r²SCAN+rVV10 run on copper iodide CuI3 (space group P-1) finished: per-atom electron population of the occupied Cu(3d) states = 9.6, copper 3d band centre (filled states only, Fermi level at zero) = -2.41 eV, per-atom electron population of the occupied I(5p) states = 5.2, iodine 5p band centre (filled states only, Fermi level at zero) = -2.50 eV
DFT (r2SCAN) run on manganese rhodium aluminum boride Mn2Rh5AlB2 (space group P4/mbm) finished: per-atom electron population of the occupied Mn(3d) states = 5.4, manganese 3d band centre (filled states only, Fermi level at zero) = -2.96 eV, per-atom electron population of the occupied Rh(4d) states = 8.3, rhodium 4d band centre (filled states only, Fermi level at zero) = -3.04 eV, per-atom electron population of the occupied Al(3p) states = 2.2, aluminum 3p band centre (filled states only, Fermi level at zero) = -3.78 eV
DFT (r2SCAN) run on intermetallic ZrNi2Pt (space group Cmcm) finished: per-atom electron population of the occupied Zr(4d) states = 3.1, zirconium 4d band centre (filled states only, Fermi level at zero) = -3.23 eV, per-atom electron population of the occupied Ni(3d) states = 8.9, nickel 3d band centre (filled states only, Fermi level at zero) = -1.92 eV, per-atom electron population of the occupied Pt(5d) states = 8.9, platinum 5d band centre (filled states only, Fermi level at zero) = -4.15 eV
DFT (r2SCAN) run on intermetallic LaPd4GaAl2 (space group R-3m) finished: per-atom electron population of the occupied Ga(4s) states = 1.1, gallium 4s band centre (filled states only, Fermi level at zero) = -7.68 eV, per-atom electron population of the occupied Ga(4p) states = 2.2, gallium 4p band centre (filled states only, Fermi level at zero) = -4.61 eV, per-atom electron population of the occupied Al(3p) states = 2.1, aluminum 3p band centre (filled states only, Fermi level at zero) = -3.27 eV
DFT (r2SCAN) run on intermetallic Hf3Zr3GaBi2 (space group P-62m) finished: per-atom electron population of the occupied Ga(4p) states = 2.5, gallium 4p band centre (filled states only, Fermi level at zero) = -2.34 eV, per-atom electron population of the occupied Bi(6s) states = 1.5, bismuth 6s band centre (filled states only, Fermi level at zero) = -12.00 eV, per-atom electron population of the occupied Bi(6p) states = 3.6, bismuth 6p band centre (filled states only, Fermi level at zero) = -3.76 eV
DFT (r2SCAN) run on intermetallic Mg2HfPd3 (space group Cmmm) finished: per-atom electron population of the occupied Hf(5d) states = 3.0, hafnium 5d band centre (filled states only, Fermi level at zero) = -3.11 eV, per-atom electron population of the occupied Pd(4d) states = 9.4, palladium 4d band centre (filled states only, Fermi level at zero) = -3.66 eV
DFT (r2SCAN) run on Ca2Pt4Ga3Sb (space group P-4m2) finished: per-atom electron population of the occupied Pt(5d) states = 9.1, platinum 5d band centre (filled states only, Fermi level at zero) = -3.69 eV, per-atom electron population of the occupied Ga(4s) states = 1.3, gallium 4s band centre (filled states only, Fermi level at zero) = -6.91 eV, per-atom electron population of the occupied Ga(4p) states = 2.4, gallium 4p band centre (filled states only, Fermi level at zero) = -3.59 eV
DFT (r2SCAN) run on S2TeTi2 (space group P2_1/m) finished: per-atom electron population of the occupied S(3p) states = 4.7, sulfur 3p band centre (filled states only, Fermi level at zero) = -4.58 eV
r²SCAN+rVV10 run on AcBaBrO2 (space group I4mm) finished: per-atom electron population of the occupied Ba(5p) states = 5.8, occupied Ba 5p band center relative to the valence band maximum = -10.36 eV, per-atom electron population of the occupied Ac(6d) states = 1.3, occupied Ac 6d band center relative to the valence band maximum = -1.63 eV, per-atom electron population of the occupied Ac(5f) states = 0.5, occupied Ac 5f band center relative to the valence band maximum = -1.11 eV
r²SCAN+rVV10 run on C6H6N4O8 (space group P-1) finished: per-atom electron population of the occupied N(2p) states = 2.4, occupied N 2p band center relative to the valence band maximum = -5.86 eV
DFT (r2SCAN) run on intermetallic YAgZn2 (space group Cmcm) finished: per-atom electron population of the occupied Y(4d) states = 2.5, yttrium 4d band centre (filled states only, Fermi level at zero) = -2.04 eV, per-atom electron population of the occupied Ag(4d) states = 9.8, silver 4d band centre (filled states only, Fermi level at zero) = -5.28 eV, per-atom electron population of the occupied Zn(3d) states = 10, zinc 3d band centre (filled states only, Fermi level at zero) = -7.37 eV
DFT (r2SCAN) run on intermetallic Ba2ZnGa2 (space group Immm) finished: per-atom electron population of the occupied Ga(4p) states = 3.1, gallium 4p band centre (filled states only, Fermi level at zero) = -1.74 eV
DFT (r2SCAN) run on Pd2AuAs (space group Cmcm) finished: per-atom electron population of the occupied Pd(4d) states = 9.2, palladium 4d band centre (filled states only, Fermi level at zero) = -3.26 eV, per-atom electron population of the occupied Au(5d) states = 9.7, gold 5d band centre (filled states only, Fermi level at zero) = -4.25 eV, per-atom electron population of the occupied As(4s) states = 1.7, arsenic 4s band centre (filled states only, Fermi level at zero) = -11.80 eV
DFT (r2SCAN) run on Sr2Pt4Sn3Bi (space group P-4m2) finished: per-atom electron population of the occupied Bi(6s) states = 1.8, bismuth 6s band centre (filled states only, Fermi level at zero) = -11.46 eV, per-atom electron population of the occupied Bi(6p) states = 3.4, bismuth 6p band centre (filled states only, Fermi level at zero) = -3.68 eV
DFT (r2SCAN) run on N5PPa2 (space group C2/c) finished: per-atom electron population of the occupied Pa(6d) states = 1.9, occupied Pa 6d band center relative to the valence band maximum = -3.40 eV, per-atom electron population of the occupied Pa(5f) states = 1.5, occupied Pa 5f band center relative to the valence band maximum = -1.65 eV, per-atom electron population of the occupied P(3p) states = 1.1, occupied P 3p band center relative to the valence band maximum = -5.02 eV
DFT (r2SCAN) run on Y2Pd3CuSi4 (space group P-4m2) finished: per-atom electron population of the occupied Y(4d) states = 2.1, yttrium 4d band centre (filled states only, Fermi level at zero) = -2.61 eV, per-atom electron population of the occupied Pd(4d) states = 9.2, palladium 4d band centre (filled states only, Fermi level at zero) = -4.45 eV, per-atom electron population of the occupied Cu(3d) states = 9.7, copper 3d band centre (filled states only, Fermi level at zero) = -3.49 eV
DFT (r2SCAN) run on intermetallic Y3Pd5Ga6 (space group Pmmn) finished: per-atom electron population of the occupied Y(4d) states = 2.0, yttrium 4d band centre (filled states only, Fermi level at zero) = -2.67 eV, per-atom electron population of the occupied Pd(4d) states = 9.2, palladium 4d band centre (filled states only, Fermi level at zero) = -3.57 eV, per-atom electron population of the occupied Ga(4s) states = 1.1, gallium 4s band centre (filled states only, Fermi level at zero) = -6.80 eV
r²SCAN+rVV10 run on InSi2Te3Y6 (space group C2/m) finished: per-atom electron population of the occupied Si(3p) states = 3.3, silicon 3p band centre (filled states only, Fermi level at zero) = -1.45 eV, per-atom electron population of the occupied Te(5s) states = 1.6, tellurium 5s band centre (filled states only, Fermi level at zero) = -11.89 eV, per-atom electron population of the occupied Te(5p) states = 4.5, tellurium 5p band centre (filled states only, Fermi level at zero) = -3.54 eV
DFT (r2SCAN) run on TiCrAl6 (space group P4/mmm) finished: per-atom electron population of the occupied Ti(3d) states = 3.2, titanium 3d band centre (filled states only, Fermi level at zero) = -1.96 eV, per-atom electron population of the occupied Cr(3d) states = 5.3, chromium 3d band centre (filled states only, Fermi level at zero) = -2.17 eV, per-atom electron population of the occupied Al(3p) states = 2.2, aluminum 3p band centre (filled states only, Fermi level at zero) = -4.26 eV
DFT (r2SCAN) run on NaIrTl2H6 (space group P-3m1) finished: per-atom electron population of the occupied Ir(5d) states = 8.0, occupied Ir 5d band center relative to the valence band maximum = -1.86 eV, per-atom electron population of the occupied Tl(6s) states = 1.9, occupied Tl 6s band center relative to the valence band maximum = -3.72 eV, per-atom electron population of the occupied Tl(6p) states = 1.0, occupied Tl 6p band center relative to the valence band maximum = -2.49 eV
r²SCAN+rVV10 run on InOF (space group Pmmn) finished: per-atom electron population of the occupied F(2p) states = 5.5, occupied F 2p band center relative to the valence band maximum = -3.64 eV
r²SCAN+U+rVV10 run on MnFe2I8 (space group C2/m) finished: per-atom electron population of the occupied Mn(3d) states = 5.3, occupied Mn 3d band center relative to the valence band maximum = -3.86 eV, per-atom electron population of the occupied Fe(3d) states = 6.1, occupied Fe 3d band center relative to the valence band maximum = -5.49 eV, per-atom electron population of the occupied I(5p) states = 5.4, occupied I 5p band center relative to the valence band maximum = -1.63 eV
DFT (r2SCAN) run on Ti6ZnSb2 (space group P-62m) finished: per-atom electron population of the occupied Ti(3d) states = 3.0, titanium 3d band centre (filled states only, Fermi level at zero) = -1.25 eV, per-atom electron population of the occupied Zn(3d) states = 9.9, zinc 3d band centre (filled states only, Fermi level at zero) = -7.28 eV, per-atom electron population of the occupied Sb(5s) states = 1.5, antimony 5s band centre (filled states only, Fermi level at zero) = -10.37 eV
r²SCAN+rVV10 run on rubidium lead scandium chloride RbPbScCl6 (space group P-31c) finished: per-atom electron population of the occupied Cl(3p) states = 5.5, occupied Cl 3p band center relative to the valence band maximum = -1.64 eV